Simulation summary

Q: What does rSCAN give for monoclinic Ag2AcBSe2S2 (C2, no. 5) (remark: doubtful: it includes the strain energy of another functional's geometry)?
A: The energy of mixing from AcAg2BS4 and AcAg2BSe4 in the I222 structure is 4.131 meV/atom.